First-principles data

[transition-state theory on r2SCAN+rVV10] bare noncrystalline Al2O3, MoOCl4 adsorbed, lateral cell area: 1.11 nm² (remark: one patch of a glass that a learned potential made; the adsorbed molecule has a nearly broken bond): Arrhenius activation energy Ea,des for desorption of the intact molecule, T = 250 °C = 2.26 eV, log10 of the attempt frequency for molecular desorption in s⁻¹ at 250 °C = 17.6, log10[k_des,mol (s⁻¹)] at 150 °C = -9.3, log10[k_des,mol (s⁻¹)] at 250 °C = -4.1, log10[k_des,mol (s⁻¹)] at 350 °C = -0.7, log10[k_des,mol (s⁻¹)] at 450 °C = 1.8
[transition-state theory on r2SCAN+rVV10] SiOCH, modeled as methylated amorphous SiO2 with 2.8 Si-CH3 and 1.4 OH per nm², AsH3 adsorbed, lateral cell area: 1.45 nm² (remark: not checked against measurements; one patch of a glass that a learned potential made; the slab may have a lower form): Arrhenius activation energy Ea,des for desorption of the intact molecule, T = 250 °C = 0.26 eV, log10 of the attempt frequency for molecular desorption in s⁻¹ at 250 °C = 14.3, log10[k_des,mol (s⁻¹)] at 150 °C = 11.3, log10[k_des,mol (s⁻¹)] at 250 °C = 11.9, log10[k_des,mol (s⁻¹)] at 350 °C = 12.2, log10[k_des,mol (s⁻¹)] at 450 °C = 12.5
[transition-state theory on HSE06-D3(BJ)//r2SCAN+rVV10] Si(100)-2×1:H, with a single H on every dimer atom, (benzene)(1,3-cyclohexadiene)ruthenium adsorbed, lateral cell area: 1.18 nm² (remark: not checked against measurements): Arrhenius activation energy Ea,des for desorption of the intact molecule, T = 250 °C = 0.60 eV, log10[k_des,mol (s⁻¹)] at 150 °C = 10.1, log10[k_des,mol (s⁻¹)] at 250 °C = 11.5, log10[k_des,mol (s⁻¹)] at 350 °C = 12.4, log10[k_des,mol (s⁻¹)] at 450 °C = 13.0
[transition-state theory on r2SCAN+rVV10] AlN(0001) slab in which three of every four top aluminum atoms carry NH2 and the fourth carries NH3, butanethiol adsorbed, lateral cell area: 1.00 nm² (remark: not checked against measurements; the polar slab has an unscreened field): Arrhenius activation energy Ea,des for desorption of the intact molecule, T = 250 °C = 0.44 eV, log10 of the attempt frequency for molecular desorption in s⁻¹ at 250 °C = 17.1, log10[k_des,mol (s⁻¹)] at 150 °C = 11.8, log10[k_des,mol (s⁻¹)] at 250 °C = 12.8
[transition-state theory on r2SCAN+rVV10] pristine W(110), MoCl5 adsorbed on a full inhibitor layer of 1-hexene (bound by BuCHCH2 → C6H11* + ½ H2; 3.4 per nm²), lateral cell area: 1.48 nm² (remark: not checked against measurements; it binds more strongly between the inhibitors; the adsorbed precursor is ionized, so this holds only at about one per cell; with estimated vibrations): Arrhenius activation energy Ea,des for desorption of the intact molecule, T = 400 °C = 2.16 eV, log10 of the attempt frequency for molecular desorption in s⁻¹ at 400 °C = 16.8, log10[k_des,mol (s⁻¹)] at 250 °C = -4.0, log10[k_des,mol (s⁻¹)] at 400 °C = 0.7, log10[k_des,mol (s⁻¹)] at 550 °C = 3.6
[transition-state theory on rev-vdW-DF2//r2SCAN+rVV10] amorphous Si3N4 with surface densities of 4.3 NH2 and 4.3 NH per nm², RuO4 adsorbed on a full inhibitor layer of benzenethiol (bound by PhSH + NH2* → C6H5S* + NH3; 3.4 per nm²), less one molecule per cell,, lateral cell area: 1.16 nm² (remark: not checked against measurements; one patch of a glass that a learned potential made; the slab has a lower form; with estimated vibrations): Arrhenius activation energy Ea,des for desorption of the intact molecule, T = 250 °C = 0.29 eV, log10[k_des,mol (s⁻¹)] at 150 °C = 11.9, log10[k_des,mol (s⁻¹)] at 250 °C = 12.6, log10[k_des,mol (s⁻¹)] at 350 °C = 13.0
[transition-state theory on optB88-vdW//r2SCAN+rVV10] hydroxylated ZrO2(-111) in the monoclinic phase, with 4.5 bridging OH/nm², butanethiol adsorbed, lateral cell area: 1.33 nm² (remark: not checked against measurements; includes a rearrangement of the surface): Arrhenius activation energy Ea,des for desorption of the intact molecule, T = 250 °C = 1.09 eV, log10[k_des,mol (s⁻¹)] at 150 °C = 4.8, log10[k_des,mol (s⁻¹)] at 250 °C = 7.3, log10[k_des,mol (s⁻¹)] at 350 °C = 9.0, log10[k_des,mol (s⁻¹)] at 450 °C = 10.1
[transition-state theory on HSE06-D3(BJ)//r2SCAN+rVV10] a-HfO2 (6.7 OH/nm²), MoCl5 adsorbed on a full inhibitor layer of aniline (bound by aniline + OH* → C6H6N* + H2O; 4.2 per nm²), lateral cell area: 1.19 nm² (remark: not checked against measurements; one patch of a glass that a learned potential made; the adsorbed precursor is ionized, so this holds only at about one per cell; with estimated vibrations): Arrhenius activation energy Ea,des for desorption of the intact molecule, T = 400 °C = 0.85 eV, log10[k_des,mol (s⁻¹)] at 250 °C = 8.3, log10[k_des,mol (s⁻¹)] at 400 °C = 10.2, log10[k_des,mol (s⁻¹)] at 550 °C = 11.3
[transition-state theory on rev-vdW-DF2//r2SCAN+rVV10] pristine Ru(0001), (1-ethyl-1,4-cyclohexadiene)(ethylbenzene)ruthenium adsorbed on a full inhibitor layer of butanal (bound by butanal → C4H7O* + ½ H2; 3.8 per nm²), less one molecule per cell,, lateral cell area: 1.57 nm² (remark: not checked against measurements; with estimated vibrations): Arrhenius activation energy Ea,des for desorption of the intact molecule, T = 250 °C = 0.66 eV, log10[k_des,mol (s⁻¹)] at 150 °C = 11.2, log10[k_des,mol (s⁻¹)] at 250 °C = 12.7
[transition-state theory on r2SCAN+rVV10] pristine Mo(110), trimethylamine adsorbed, lateral cell area: 1.12 nm²: Arrhenius activation energy Ea,des for desorption of the intact molecule, T = 250 °C = 1.25 eV, log10 of the attempt frequency for molecular desorption in s⁻¹ at 250 °C = 16.7, log10[k_des,mol (s⁻¹)] at 150 °C = 1.9, log10[k_des,mol (s⁻¹)] at 250 °C = 4.7, log10[k_des,mol (s⁻¹)] at 350 °C = 6.6, log10[k_des,mol (s⁻¹)] at 450 °C = 8.0
[transition-state theory on HSE06-D3(BJ)//r2SCAN+rVV10] Cu2O(100) with 5.6 bridging OH per nm² (a model of copper's native oxide), H2O adsorbed on a full inhibitor layer of bis(dimethylamino)dimethylsilane (bound by SiMe2(NMe2)2 + H* → SiC4H12N* + C2H7N; 1.4 per nm²), 1.43 nm² cell (remark: r2SCAN+rVV10 missed its lab check on layers' densities and losses): Arrhenius activation energy Ea,des for desorption of the intact molecule, T = 250 °C = 0.42 eV, log10[k_des,mol (s⁻¹)] at 150 °C = 11.0, log10[k_des,mol (s⁻¹)] at 250 °C = 12.0, log10[k_des,mol (s⁻¹)] at 350 °C = 12.6, log10[k_des,mol (s⁻¹)] at 450 °C = 13.1
[transition-state theory on ωB97M-V//r2SCAN+rVV10] NH2/OH/NH-terminated amorphous Si2N2O (1.7, 3.4 and 3.4 groups/nm², respectively), AsH3 adsorbed, lateral cell area: 1.18 nm² (remark: not checked against measurements; one patch of a glass that a learned potential made; the slab has a lower form): Arrhenius activation energy Ea,des for desorption of the intact molecule, T = 250 °C = 0.23 eV, log10[k_des,mol (s⁻¹)] at 150 °C = 11.8, log10[k_des,mol (s⁻¹)] at 250 °C = 12.4, log10[k_des,mol (s⁻¹)] at 350 °C = 12.7, log10[k_des,mol (s⁻¹)] at 450 °C = 13.0
[transition-state theory on rev-vdW-DF2//r2SCAN+rVV10] pristine Pt(111), tricarbonyl(trimethylenemethane)ruthenium adsorbed on a full inhibitor layer of (dimethylamino)trimethylsilane (bound by SiMe3(NMe2) → SiC5H14N* + ½ H2; 1.8 per nm²), less one molecule per cell,, lateral cell area: 1.67 nm² (remark: not checked against measurements; with estimated vibrations): Arrhenius activation energy Ea,des for desorption of the intact molecule, T = 250 °C = 3.42 eV, log10[k_des,mol (s⁻¹)] at 150 °C = -21.9, log10[k_des,mol (s⁻¹)] at 250 °C = -14.1, log10[k_des,mol (s⁻¹)] at 350 °C = -8.8
[transition-state theory on r2SCAN+rVV10] clean TiSi2(001) with the C54 structure, tricarbonyl(2,3-dimethylbutadiene)ruthenium adsorbed, lateral cell area: 1.57 nm² (remark: not checked against measurements; the slab has a lower form): Arrhenius activation energy Ea,des for desorption of the intact molecule, T = 250 °C = 3.19 eV, log10 of the attempt frequency for molecular desorption in s⁻¹ at 250 °C = 21.7, log10[k_des,mol (s⁻¹)] at 150 °C = -16.3, log10[k_des,mol (s⁻¹)] at 250 °C = -9.1, log10[k_des,mol (s⁻¹)] at 350 °C = -4.1, log10[k_des,mol (s⁻¹)] at 450 °C = -0.6
[transition-state theory on r2SCAN+rVV10] bare Cu(111), RuO4 adsorbed on a full inhibitor layer of iodoethane (bound by EtI → C2H5* + I*; 2.7 per nm²), less one molecule per cell,, 1.48 nm² cell (remark: not checked against measurements; with estimated vibrations): Arrhenius activation energy Ea,des for desorption of the intact molecule, T = 250 °C = 3.73 eV, log10 of the attempt frequency for molecular desorption in s⁻¹ at 250 °C = 17.0, log10[k_des,mol (s⁻¹)] at 150 °C = -27.4, log10[k_des,mol (s⁻¹)] at 250 °C = -18.9, log10[k_des,mol (s⁻¹)] at 350 °C = -13.2
[transition-state theory on optB88-vdW//r2SCAN+rVV10] a-Ta2O5 (4.7 OH/nm²), tricarbonyl(trimethylenemethane)ruthenium adsorbed on a full inhibitor layer of ethanol (bound by EtOH + OH* → C2H5O* + H2O; 4.7 per nm²), less one molecule per cell,, lateral cell area: 1.27 nm² (remark: not checked against measurements; one patch of a glass that a learned potential made; the slab has a lower form; with estimated vibrations): Arrhenius activation energy Ea,des for desorption of the intact molecule, T = 250 °C = 0.69 eV, log10[k_des,mol (s⁻¹)] at 150 °C = 9.3, log10[k_des,mol (s⁻¹)] at 250 °C = 10.9, log10[k_des,mol (s⁻¹)] at 350 °C = 12.0
[transition-state theory on ωB97M-V//r2SCAN+rVV10] amorphous WO3 with 4.1 OH/nm² (model of the native oxide on W), bis(acetylacetonato)dioxomolybdenum adsorbed, lateral cell area: 1.46 nm² (remark: not checked against measurements; one patch of a glass that a learned potential made): Arrhenius activation energy Ea,des for desorption of the intact molecule, T = 250 °C = 1.32 eV, log10[k_des,mol (s⁻¹)] at 150 °C = 3.9, log10[k_des,mol (s⁻¹)] at 250 °C = 7.0, log10[k_des,mol (s⁻¹)] at 350 °C = 9.0, log10[k_des,mol (s⁻¹)] at 450 °C = 10.4
[transition-state theory on rev-vdW-DF2//r2SCAN+rVV10] pristine TiN(100), tricarbonyl(trimethylenemethane)ruthenium adsorbed on a full inhibitor layer of trimethoxy(propyl)silane (bound by Si(nPr)(OMe)3 → SiC5H13O2* + CH3O*; 1.7 per nm²), less one molecule per cell,, lateral cell area: 1.78 nm² (remark: not checked against measurements; with estimated vibrations): Arrhenius activation energy Ea,des for desorption of the intact molecule, T = 250 °C = 1.18 eV, log10[k_des,mol (s⁻¹)] at 150 °C = 5.3, log10[k_des,mol (s⁻¹)] at 250 °C = 8.0, log10[k_des,mol (s⁻¹)] at 350 °C = 9.8